Computed values

Task: estimate the TASK on r2SCAN geometries result for F-43m CdTe containing 9.0×10²⁰ cm⁻³ of P_Te defects (6.25% of Te sites) (periodic array of neutral dopants, at the undoped r2SCAN+rVV10 lattice, no spin-orbit coupling) (remark: not checked against measurements).
Answer: rigid-band Fermi energy measured downward from the valence band edge of the dopant-free host at matched hole density 0.199 eV and DOS(E_F) of the pristine host under equivalent rigid-band hole doping 7.1e+21 per eV per cm³

Q: What does transition-state theory on RPBE with r2SCAN+rVV10's prefactor give for an isolated Ru adatom at the A step of stepped Re(0001) (square microfacet) (remark: the same calculation in r2SCAN+rVV10 missed its lab check on barriers)?
A: The adatom jump rate per path on the terrace at 25 °C is 690 s⁻¹, the adatom jump rate per path on the terrace at 100 °C is 64000 s⁻¹, the adatom jump rate per path on the terrace at 250 °C is 1.1e+07 s⁻¹ and the adatom jump rate per path on the terrace at 400 °C is 2e+08 s⁻¹.

Q: What does PBEsol on r2SCAN geometries give for W-site Sb in amorphous W2C (mean over sites) (remark: not checked against measurements; a learned potential made the glass; some hops differ from the host atom's; only 2 sites gave a value; sites were chosen for an easy hop of the host's atom)?
A: The solute–vacancy binding energy for an adjacent W vacancy (positive = attraction) is 0.10 eV.

Q: What does ωB97M-V/C-PCM//B3LYP-D4 give for the aqueous-phase reaction [SiF3(BH3)]⁻ + CH3C(O)OOH → [SiF3(OBH3)]⁻ + CH3COOH (undissociated molecules at 1 mol/L in pure water, no explicit solvent) (remark: checked against only a few measurements)?
A: The reaction free energy at 25 °C is -447.3 kJ mol⁻¹.

Task: estimate the DD-r2SCAN result for N on O's site next to N on O's site in theta-Al2O3 (C2/m) (in its lowest form at each charge) (remark: not checked against measurements).
Answer: lowest principal value of the force dipole tensor at defect charge q = +2, Fermi level at the top of the valence band (positive when it dilates the crystal) -1.0 eV, second-largest principal value of the elastic dipole tensor P_ij at q = +2 with the Fermi level at the valence band edge (positive sign for expansion) 13.9 eV and highest elastic dipole principal value for the defect with charge +2, Fermi level at the top of the valence band (expansion positive) 18.5 eV

Q: What does r2SCAN with semicore states give for an O atom (bonded to 3 In at 2.08 to 2.11 Å) in amorphous indium zinc oxide with an atomic In:Zn ratio of 5:1 (defect-free, quenched sample 4) (remark: such values missed their lab check; a learned potential made the glass)?
A: The ¹⁷O QCC (C_Q) is 3.82 MHz.

Q: What does PBE0-D3(BJ)/SMD//B3LYP-D4 with 12 explicit outer waters give for the reaction [Cd(C2H3N3)(H2O)5]²⁺ + C2H3N3 ⇌ [Cd(C2H3N3)2(H2O)4]²⁺ + H2O in aqueous solution (ligand, in any protonation state: 1,2,4-triazole) (remark: the same calculation in ωB97M-V/SMD missed its lab check; the method's mean absolute error on like measurements is 3.3 log units)?
A: The log10 K_assoc at T = 25 °C is 2.5.

Task: estimate the LAK on r2SCAN geometries result for an In atom (bonded to 6 O; 3.51 Å from the defect) at an O vacancy holding two H (charge 0; as two H on metals; the missing O was bonded to 1 In, 2 Ga and 1 Zn; nearest metals Ga at 2.0 Å, Ga at 2.2 Å, In at 2.3 Å, Zn at 2.8 Å and Ga at 3.4 Å) in amorphous In-Ga-Zn oxide (In:Ga:Zn = 2:3:1) (remark: such values missed their lab check, which had only other elements; a learned potential made the glass).
Answer: ¹¹⁵In quadrupolar coupling constant C_Q -268 MHz

Q: What does r2SCAN+rVV10//rev-vdW-DF2 give for HCO adsorbed on Ir(111) precovered with 1.2 (EtCp) per nm² (1.61 nm² cell) (remark: the same calculation in rev-vdW-DF2 missed its lab check on clean surfaces; the clean surface's cell may differ in width)?
A: The shift in adsorption energy vs. the clean surface (positive if weaker) is 0.08 eV.

Task: estimate the LAK on r2SCAN geometries result for an O atom (of a hydroxyl; neighbours In at 2.20 Å (which has 5 O), In at 2.27 Å (4 O), In at 2.27 Å (6 O); H at 1.028 Å; 1.03 Å from the defect) at interstitial H (charge -1; as a hydroxyl; nearest metals In at 2.5 Å, In at 2.6 Å, In at 2.8 Å, In at 2.9 Å and In at 3.3 Å) in amorphous In2O3 (remark: such values missed their lab check; a learned potential made the glass; it may ionize in a larger cell; metals trap two of the electrons, and in HSE06 such forms are almost never as stable as charge +1).
Answer: ¹⁷O QCC (C_Q) -4.08 MHz and quadrupolar asymmetry parameter η_Q 0.73

Task: estimate the r2SCAN+rVV10 result for a polar o-phase (Pca21) Hf0.5Zr0.5O2 (101) film with 4 layers of metal ions and vacuum on both sides (polar axis c, Hf and Zr in alternate planes, 1×2 cell, with 1 × (O²⁻ added on the positive face and O²⁻ taken off on the negative face) per 74 Å² cell) (remark: not checked against measurements; it may have no barrier to the lower form; only metastable).
Answer: E − E_min (E_min: lowest energy found for this film) 64 meV per cation and vacuum level (VL) offset of the +P face with respect to the −P face 0.02 eV

Q: What does PBEsol on rescaled r2SCAN geometries give for interstitial O paired with Si substituting for Mo in molybdenum (Mo) (Im-3m) (108-site supercell, 3.30 Å apart, sharing 2 host neighbours, O beside 4 Mo) (remark: not checked against measurements; the interaction reaches far, so further shells and periodic images may matter)?
A: The pair binding energy (positive when binding is favorable) is 0.143 eV.

Task: estimate the PBEsol on HSE06 geometries result for Si on Ga's site next to a vacancy of P in zinc-blende GaP (F-43m) (charge +1, spin 1/2, about Cs symmetry, nucleus: P with 1 Si at 2.29 Å and 3 Ga at 2.39 Å, 2.29 Å from the atom with the most spin, mean of 2 alike) (remark: this charge is never the stable one; the isotropic part lacks core polarization; in a test radical the isotropic part was over 25% off the all-electron value).
Answer: ³¹P isotropic hyperfine interaction a_iso 70.2 MHz and ³¹P anisotropic hyperfine coupling constant b (A∥ = a + 2b) 14.8 MHz

Q: What does HSE06 give for the hydrogen–beryllium complex (H_i–Be_C) in diamond (carbon) (charge 0, spin 1/2, about Cs symmetry, nucleus: C with 1 H at 1.10 Å, 3 C at 1.52 to 1.54 Å and 1 Be at 1.87 Å, 2.75 Å from the atom with the most spin) (remark: probably depends on the cell's size)?
A: The ¹³C Fermi contact term a is 6.26 MHz, the b(¹³C) (where A∥ = a + 2b) is 6.46 MHz, the Voronoi atomic spin population ρ is 0.038 electrons, the spin-up minus spin-down s occupation in the atom's PAW sphere is 0.002 electrons and the p-orbital spin population in the atom's PAW sphere is 0.032 electrons.

Q: What does HSE06 give for Sb on La's site in hexagonal La2O3 (P-3m1) (net spin 0 μB at charge 0 and 1 μB at charge -1) (remark: one charge is never the lowest (negative U); the host also self-traps holes; such values missed their lab check)?
A: The PL band width W(0 K) for hole capture by the -1 state is 0.47 eV.

Task: estimate the RPBE on r2SCAN geometries result for cadmium substituting for nitrogen in tantalum nitride (TaN) (P-62m) (rich limits set by the pure elements or spontaneous vacancies, ignoring other compounds) (remark: not checked against measurements; may not be converged with the cell's size).
Answer: solution energy of Cd under Ta-rich conditions, relative to bulk Cd 8.85 eV and solution energy of Cd under N-rich conditions, relative to bulk Cd 10.82 eV

Task: estimate the RPBE on r2SCAN geometries result for vacancy-assisted yttrium migration in intermetallic ScAl (Pm-3m) (on Sc's site, paired with a vacancy of Sc) (remark: not checked against measurements; the whole cell distorts, so it may depend on the cell's size; an upper bound; activation energies built on it missed their lab check).
Answer: migration energy for three-dimensional diffusion 1.44 eV and E_saddle,max (solute hops) − E_min (solute–vacancy pair) 1.19 eV

Q: What does r2SCAN ΔSCF on r2SCAN+rVV10 geometries give for a Cl atom (in Cl4W; bonded to W) of reacted WCl6 (split into Cl4W (on Ru) and 2 × Cl (on Ru)) on adsorbate-free Ru(0001) (coverage 0.99 per nm²) (remark: its lab check passed, but had no case like this; other products may be lower)?
A: The E_B(Cl 2p3/2) (E_F = 0, calibrated to one experimental line) is 198.09 eV.

Q: What does transition-state theory with Eckart tunneling on PW6B95-D3(BJ)//ωB97X-D3(BJ) give for the gas-phase reaction Hf(CH3O)(MeCp)2(CH3) + cyclo[OSiH2OSiH2OSiH2] → Hf(OSiH2OSiH2OSiH2CH3)(CH3O)(MeCp)2 (second reactant: a molecular model of a siloxane ring of three Si; surface modeled: silica) (remark: not checked against measurements; part of the path wasn't followed, so the barrier may be higher)?
A: The log10(k_∞/cm³ molecule⁻¹ s⁻¹) at 100 °C is -27.5, the log10(k_∞/cm³ molecule⁻¹ s⁻¹) at 200 °C is -25.3, the log10(k_∞/cm³ molecule⁻¹ s⁻¹) at 300 °C is -23.7 and the log10(k_∞/cm³ molecule⁻¹ s⁻¹) at 400 °C is -22.6.

Task: estimate the HISS result for a-Ga-Zn-O (Ga:Zn = 2:1) containing an F_i defect (at a site where it rests at charge -1 as a fluoride ion, with F bonded to Zn at 1.97 Å, Ga at 2.09 Å, Fermi level at the conduction band minimum, against ½F2) (remark: a learned potential made the glass; not checked against measurements; one site in one model; includes a lasting rearrangement of the glass).
Answer: formation energy at charge -1 -3.98 eV

Task: estimate the LAK on r2SCAN geometries result for an O atom (bonded to 3 Ga at 1.89 to 1.90 Å) in am-Ga2O3 (defect-free, quenched sample 7) (remark: such values missed their lab check; a learned potential made the glass).
Answer: ¹⁷O QCC (C_Q) 5.36 MHz

Q: What does r2SCAN+rVV10 give for Ni/anatase TiO2(101) (single adatom, bare surface)?
A: The closest O separation at the diffusion saddle point (lowest-barrier hop) is 1.93 Å, the adatom z coordinate at the saddle point of the easiest hop, with the clean surface's topmost atom at z = 0 is 0.38 Å, the Bader charge at the transition state of the lowest-barrier hop is 0.82 e and the adatom spin moment magnitude (Hirshfeld) at the lowest-barrier hopping saddle point is 1.00 μ_B.

Task: estimate the LAK with a full core hole on r2SCAN geometries result for the mean spectrum of 8 random O atoms in amorphous 3:1:2 indium-gallium-zinc oxide (defect-free, quenched sample 6, 1 eV broadening, energy scale calibrated to ZnO's measured peak) (remark: such values missed their lab check; a learned potential made the glass).
Answer: oxygen K-edge photoabsorption onset (defined by σ reaching 0.25 Mb) 531.79 eV, centroid energy of the O K-edge absorption spectrum between 528 and 548 eV 538.45 eV and photon energy hν of the single maximum in the O K-edge photoabsorption cross-section 534.3 eV

Q: What does r2SCAN+rVV10 give for the band of the Si-C stretch of CH3 bonded to Mg and Si (mixed with the symmetric Si-C stretch of CH3 bonded to Si; one mode per cell) at the reacting site after the step SiMe3(NMe2) → SiMe3* + NMe2* on bare MgO(100) (1.4 nm² cell) (remark: the product may have lower forms)?
A: The average bond length for the stretching mode is 1.908 Å, the axial component of the bond's Cartesian interatomic force constant is 11.6 eV/Å² and the share of the assigned vibration in the band is 56 %.

Q: What does r2SCAN+rVV10 give for the etch step (*Ge)GeBr3 → *GeBr + GeBr2(g) (GeBr2 leaving; once the site has reacted with 2 HBr) on germanium (100) surface in the 2×1 reconstruction with one hydrogen atom at each end of every dimer (1.28 nm² cell) (remark: the saddle covers only part of the step; so low a frequency is only rough)?
A: The lower bound on the wavenumber of the unstable (imaginary) mode at the TS is 74 1/cm.

Task: estimate the PBEsol result for the band of the bend of NH bonded to two Si (mixed with the torsion of NH2 bonded to Si; the 3rd highest in wavenumber of 3 such; one mode per cell) at the reacting site before the step N-HfCl3* + NH3 → N-HfCl2(NH2)* + HCl (earlier: HfCl4 binds at N-H and loses Cl as HCl) on β-Si3N4(0001) with 6.0 NH2 and 6.0 NH per nm² (1.5 nm² cell) (remark: not checked against measurements; rough, from few k-points).
Answer: in-plane infrared intensity I_x + I_y per cell 19 km/mol

Q: What does r2SCAN+rVV10 give for the etch step *OH + *OH → *O + H2O(g) (H2O forming from OH and a neighbouring OH; once the site has reacted with 2 HF) on bare monoclinic ZrO2(-111) (1.33 nm² cell) (remark: the initial surface may have a lower form)?
A: The change in zero-point energy from initial state to transition state is -0.12 eV and the ΔE_ZPE for the reaction to the separated products is -0.11 eV.

Q: What does rev-vdW-DF2 on r2SCAN+rVV10 geometries give for one NO molecule in amorphous SiO2 (low density) (at one cell's lowest site, centred 3.17 Å from the nearest atom of the undisturbed glass, closest contact N to O 2.97 Å) (remark: not checked against measurements; the glass is a bond-switching model; the search can miss sites where the gas takes an electron or reacts)?
A: The incorporation energy relative to the isolated gas species (negative if bound) is -0.26 eV.

Task: estimate the r2SCAN+rVV10 result for a 6-atom Ag cluster on bare CoSi2(111), ending in a Si-Co-Si trilayer (lowest flat-lying form).
Answer: minimum intra-cluster Ag-Ag bond length 2.80 Å, d_min to surface Si 2.55 Å, total Bader charge of the cluster -0.03 e, sum of the Hirshfeld spin moments of the cluster atoms 0.0 μ_B and adhesion energy relative to the free cluster frozen in its supported geometry (positive = bound) 11.50 eV

Q: What does PBEsol ΔSCF on r2SCAN+rVV10 geometries give for a surface Ti atom (bonded to 5 N, and to C of the adsorbate; 0.1 Å below the adsorbate-free surface's top heavy atom; one of 4 alike) beside intact adsorbed CoCp(CO)2 on bare TiN(100) surface (coverage 0.86 per nm²) (remark: its lab check passed, but had no case like this; partly dissociated, with a bond stretched by over 18%; its calibration, in a metal, may not carry over)?
A: The E_B(Ti 2p3/2) (E_F = 0, calibrated to one experimental line) is 454.89 eV.

Task: estimate the LAK on r2SCAN geometries result for an O atom (bonded to 2 Ga and 1 Zn; to 1 In, 2 Ga and 1 Zn without the defect; 2.90 Å from the defect) at an O vacancy holding two H (charge 0; as two H on metals; the missing O was bonded to 2 In and 1 Zn; nearest metals Zn at 2.0 Å, In at 2.1 Å, Zn at 2.9 Å, In at 3.1 Å and Zn at 3.4 Å) in amorphous 2:1:2 indium-gallium-zinc oxide (remark: such values missed their lab check; a learned potential made the glass; includes a lasting rearrangement of the glass).
Answer: ¹⁷O QCC (C_Q) -3.25 MHz

Task: estimate the optB86b-vdW on r2SCAN geometries result for sodium substituting for aluminum in intermetallic Ru2Al3 (I4/mmm) (the lowest of the inequivalent sites, rich limits set by the pure elements or spontaneous vacancies, ignoring other compounds) (remark: not checked against measurements).
Answer: solution energy of Na under Ru-rich conditions, relative to bulk Na 2.31 eV and solution energy of Na under Al-rich conditions, relative to bulk Na 3.43 eV